Computed values

Mo2Pd (C2/m)
functional: r²SCAN
magnetic moment: 0.00 μB/atom